{"formula": "H-passivated Si(100)-2×1 (one H on every dimer atom) after H-to-Br exchange at an areal density of 6.8 nm⁻²", "case": "recoil ejection of Br from the surface, PKA: outermost Br with 1 Br–Si bond to the surface, direction: outward normal, cell: 1.18 nm², temperature: 0 K", "xc": "r2SCAN molecular dynamics", "remark": "not checked against measurements", "outward kinetic energy left to the Br once it has escaped (estimated after a recoil of 4.862 eV) [eV]": 0.15, "outward kinetic energy left to the Br once it has escaped (estimated after a recoil of 5.236 eV) [eV]": 0.68}
{"formula": "clean Mo(110) + 4.8 Br/nm²", "case": "recoil ejection of Br from the surface, primary knock-on atom Br in the topmost position, 3 Br–Mo bonds to the slab, directed along the normal toward vacuum, 0.84 nm² cell, 0 K", "xc": "r2SCAN molecular dynamics", "remark": "not checked against measurements", "outward kinetic energy left to the Br once it has escaped (estimated after a recoil of 6.025 eV) [eV]": 1.83}
{"formula": "clean Cu(111) + 1.5 Br/nm²", "case": "recoil ejection of Br from the surface, primary knock-on atom Br in the topmost position, 3 Br–Cu bonds to the slab, directed along the normal toward vacuum, 0.66 nm² cell, 0 K", "xc": "r2SCAN molecular dynamics", "remark": "not checked against measurements", "outward kinetic energy left to the Br once it has escaped (estimated after a recoil of 3.488 eV) [eV]": 0.12, "outward kinetic energy left to the Br once it has escaped (estimated after a recoil of 4.802 eV) [eV]": 1.48}